Simulation summary

SrRhBi₂ (Immm, No. 71) by r²SCAN -> E_surf for the lowest-energy termination of the most easily formed face 0.46 J m-2